[r2SCAN] Zn2SnO4 (P4122):Ge_Zn 12.5%, 3.1×10²¹ cm⁻³, periodic array of neutral dopants, site beside 4 O, at the undoped r2SCAN lattice, lowest competing form, moved to the site beside 6 O, site symmetry 2 (remark: not checked against measurements): relative energy with respect to the preferred configuration with site symmetry 2 = 0.26 eV, mean Ge nearest-neighbour bond length = 2.245 Å, shortest Ge nearest-neighbor distance = 2.031 Å, largest distance from Ge to a nearest neighbor = 2.439 Å, displacement of the Ge atom from its ideal lattice site = 0.11 Å